crystal; symmetry; functional; remark; energy relative to the composition-weighted average of Ti3WCo2 and Nb3WCo2 in their P4/mmm forms [meV per atom]
Ti2NbWCo2; I4/mmm; HSE06 hybrid DFT; doubtful: it includes the strain energy of another functional's geometry; 119.4
Ti-Nb-W-Co compound TiNb5W2Co4; I4/mmm; HSE06 hybrid DFT; doubtful: it includes the strain energy of another functional's geometry; -44.62
Ti-Nb-W-Co compound TiNb2WCo2; I4mm; HSEsol; doubtful: it includes the strain energy of another functional's geometry; 260.5